According to PBE, Al2AsP (Pmmn, No. 59) (4/4 superlattice) has a mean distance from As to its 6 nearest neighbours of 2.649 Å.